Simulation summary

Mn3O5B in P2/m by r2SCAN+U → Pugh's ductility index (B/G) 3.19, longitudinal speed of sound 7.13 km s⁻¹, speed of sound (transverse waves) 3.35 km s⁻¹, mean sound speed 3.78 km s⁻¹, θ_Debye 516 K, minimum lattice thermal conductivity 1.6 W/(m K)
Cr2Ag5F12 in C2/m by r2SCAN+U → Pugh's ductility index (B/G) 4.83, longitudinal speed of sound 3.77 km s⁻¹, speed of sound (transverse waves) 1.52 km s⁻¹, mean sound speed 1.72 km s⁻¹, θ_Debye 211 K, minimum lattice thermal conductivity 0.64 W/(m K)
ZnCa2Si2 in C2/m by r2SCAN meta-GGA (remark: metallic, and in good metals electrons carry most of the heat) → Pugh's ductility index (B/G) 1.33, longitudinal speed of sound 6.09 km s⁻¹, speed of sound (transverse waves) 3.73 km s⁻¹, mean sound speed 4.12 km s⁻¹, θ_Debye 437 K, minimum lattice thermal conductivity 0.96 W/(m K)
SnPd4Mn2Sb in R-3m by r2SCAN meta-GGA (remark: metallic, and in good metals electrons carry most of the heat) → Pugh's ductility index (B/G) 4.97, longitudinal speed of sound 4.13 km s⁻¹, speed of sound (transverse waves) 1.65 km s⁻¹, mean sound speed 1.87 km s⁻¹, θ_Debye 218 K, minimum lattice thermal conductivity 0.64 W/(m K)
Ga2Rh4NiMn in P4/mmm by r2SCAN meta-GGA (remark: metallic, and in good metals electrons carry most of the heat) → Pugh's ductility index (B/G) 2.09, longitudinal speed of sound 5.78 km s⁻¹, speed of sound (transverse waves) 3.12 km s⁻¹, mean sound speed 3.49 km s⁻¹, θ_Debye 438 K, minimum lattice thermal conductivity 1.2 W/(m K)
C17H14CoN2O4 in P-1 by r2SCAN+rVV10 → Pugh's ductility index (B/G) 2.96, longitudinal speed of sound 4.00 km s⁻¹, speed of sound (transverse waves) 1.93 km s⁻¹, mean sound speed 2.17 km s⁻¹, θ_Debye 311 K, minimum lattice thermal conductivity 1.0 W/(m K)
Cr2CeB6 in Immm by r2SCAN meta-GGA (remark: metallic, and in good metals electrons carry most of the heat) → Pugh's ductility index (B/G) 1.15, longitudinal speed of sound 9.31 km s⁻¹, speed of sound (transverse waves) 5.91 km s⁻¹, mean sound speed 6.50 km s⁻¹, θ_Debye 923 K, minimum lattice thermal conductivity 2.7 W/(m K)
Hf4CuIn in P4/mmm by r2SCAN meta-GGA (remark: metallic, and in good metals electrons carry most of the heat) → Pugh's ductility index (B/G) 1.85, longitudinal speed of sound 3.99 km s⁻¹, speed of sound (transverse waves) 2.24 km s⁻¹, mean sound speed 2.49 km s⁻¹, θ_Debye 272 K, minimum lattice thermal conductivity 0.63 W/(m K)
W3Co3N in Fd-3m by r2SCAN meta-GGA (remark: metallic, and in good metals electrons carry most of the heat) → Pugh's ductility index (B/G) 2.43, longitudinal speed of sound 5.58 km s⁻¹, speed of sound (transverse waves) 2.87 km s⁻¹, mean sound speed 3.22 km s⁻¹, θ_Debye 420 K, minimum lattice thermal conductivity 1.2 W/(m K)
PdRb2C2 in P-3m1 by r2SCAN meta-GGA → Pugh's ductility index (B/G) 2.42, longitudinal speed of sound 3.76 km s⁻¹, speed of sound (transverse waves) 1.94 km s⁻¹, mean sound speed 2.17 km s⁻¹, θ_Debye 217 K, minimum lattice thermal conductivity 0.48 W/(m K)
Sc2FeInC in P4/mmm by r2SCAN meta-GGA (remark: metallic, and in good metals electrons carry most of the heat) → Pugh's ductility index (B/G) 1.56, longitudinal speed of sound 6.10 km s⁻¹, speed of sound (transverse waves) 3.59 km s⁻¹, mean sound speed 3.98 km s⁻¹, θ_Debye 467 K, minimum lattice thermal conductivity 1.1 W/(m K)
MgSiAsP in Cc by r2SCAN meta-GGA → Pugh's ductility index (B/G) 2.07, longitudinal speed of sound 6.31 km s⁻¹, speed of sound (transverse waves) 3.42 km s⁻¹, mean sound speed 3.82 km s⁻¹, θ_Debye 405 K, minimum lattice thermal conductivity 0.93 W/(m K)
PtB in P-1 by r2SCAN meta-GGA (remark: metallic, and in good metals electrons carry most of the heat) → Pugh's ductility index (B/G) 3.05, longitudinal speed of sound 4.74 km s⁻¹, speed of sound (transverse waves) 2.27 km s⁻¹, mean sound speed 2.55 km s⁻¹, θ_Debye 334 K, minimum lattice thermal conductivity 1.0 W/(m K)
CaPd6Al4 in P-6m2 by r2SCAN meta-GGA (remark: metallic, and in good metals electrons carry most of the heat) → Pugh's ductility index (B/G) 2.49, longitudinal speed of sound 5.29 km s⁻¹, speed of sound (transverse waves) 2.71 km s⁻¹, mean sound speed 3.03 km s⁻¹, θ_Debye 357 K, minimum lattice thermal conductivity 0.93 W/(m K)
WCaO4 in I41/a by r2SCAN meta-GGA → Pugh's ductility index (B/G) 2.20, longitudinal speed of sound 4.71 km s⁻¹, speed of sound (transverse waves) 2.50 km s⁻¹, mean sound speed 2.80 km s⁻¹, θ_Debye 354 K, minimum lattice thermal conductivity 0.98 W/(m K); vs expt.: longitudinal speed of sound 4.697 km/s (tetragonal, 293 K, Hill average of measured adiabatic single-crystal elastic constants), transverse speed of sound 2.466 km/s (tetragonal, 293 K, Hill average of single-crystal elastic constants), Debye temperature 348.1 K (tetragonal, 295 K, from elastic constants, Hill average of measured adiabatic single-crystal elastic constants)
PtMgSr2 in R3m by r2SCAN+rVV10 (remark: metallic, and in good metals electrons carry most of the heat) → Pugh's ductility index (B/G) 2.80, longitudinal speed of sound 2.78 km s⁻¹, speed of sound (transverse waves) 1.37 km s⁻¹, mean sound speed 1.53 km s⁻¹, θ_Debye 140 K, minimum lattice thermal conductivity 0.29 W/(m K)
La3Cu2In3 in C2/m by r2SCAN meta-GGA (remark: metallic, and in good metals electrons carry most of the heat) → Pugh's ductility index (B/G) 2.60, longitudinal speed of sound 3.37 km s⁻¹, speed of sound (transverse waves) 1.70 km s⁻¹, mean sound speed 1.91 km s⁻¹, θ_Debye 192 K, minimum lattice thermal conductivity 0.43 W/(m K)
La2Sc3In4 in P21/c by r2SCAN meta-GGA (remark: metallic, and in good metals electrons carry most of the heat) → Pugh's ductility index (B/G) 1.90, longitudinal speed of sound 4.19 km s⁻¹, speed of sound (transverse waves) 2.33 km s⁻¹, mean sound speed 2.59 km s⁻¹, θ_Debye 256 K, minimum lattice thermal conductivity 0.54 W/(m K)
Fe6Sc2Ge3 in P-62m by r2SCAN meta-GGA (remark: metallic, and in good metals electrons carry most of the heat) → Pugh's ductility index (B/G) 2.57, longitudinal speed of sound 5.11 km s⁻¹, speed of sound (transverse waves) 2.59 km s⁻¹, mean sound speed 2.90 km s⁻¹, θ_Debye 351 K, minimum lattice thermal conductivity 0.94 W/(m K)
Au11Sr3 in Immm by r2SCAN meta-GGA (remark: metallic, and in good metals electrons carry most of the heat) → Pugh's ductility index (B/G) 4.13, longitudinal speed of sound 2.97 km s⁻¹, speed of sound (transverse waves) 1.27 km s⁻¹, mean sound speed 1.44 km s⁻¹, θ_Debye 152 K, minimum lattice thermal conductivity 0.39 W/(m K)
Mo6TaTi in P4/mmm by r2SCAN meta-GGA (remark: metallic, and in good metals electrons carry most of the heat) → Pugh's ductility index (B/G) 2.60, longitudinal speed of sound 5.92 km s⁻¹, speed of sound (transverse waves) 2.98 km s⁻¹, mean sound speed 3.34 km s⁻¹, θ_Debye 396 K, minimum lattice thermal conductivity 1.0 W/(m K)
ZnRuFe2C in P4/mmm by r2SCAN meta-GGA (remark: metallic, and in good metals electrons carry most of the heat) → Pugh's ductility index (B/G) 2.00, longitudinal speed of sound 6.23 km s⁻¹, speed of sound (transverse waves) 3.41 km s⁻¹, mean sound speed 3.81 km s⁻¹, θ_Debye 499 K, minimum lattice thermal conductivity 1.4 W/(m K)
gamma-MoBi2O6 by r2SCAN meta-GGA → Pugh's ductility index (B/G) 1.00, longitudinal speed of sound 3.64 km s⁻¹, speed of sound (transverse waves) 2.38 km s⁻¹, mean sound speed 2.61 km s⁻¹, θ_Debye 323 K, minimum lattice thermal conductivity 0.81 W/(m K)
Sr2MgFeO6 in Fm-3m by r2SCAN+U (remark: metallic, and in good metals electrons carry most of the heat) → Pugh's ductility index (B/G) 1.65, longitudinal speed of sound 7.09 km s⁻¹, speed of sound (transverse waves) 4.11 km s⁻¹, mean sound speed 4.56 km s⁻¹, θ_Debye 600 K, minimum lattice thermal conductivity 1.7 W/(m K)